Simulation summary

| Formula | Functional | Remark | Shortest distance to an Ru atom at the transition state of the lowest-barrier hop [Å] | Height h at the TS of the most favorable hop, above the top atom of the clean surface [Å] | Bader charge in the transition state (TS) of the easiest hop [e] | Absolute Hirshfeld spin moment of the adatom at the saddle point of the easiest hop [μ_B] |
|---|---|---|---|---|---|---|
| a single Cu adatom on Ru(0001) with Pd in a quarter of its top layer | r²SCAN+rVV10 | the added element's arrangement is assumed | 2.38 | 1.87 | 0.12 | 0.00 |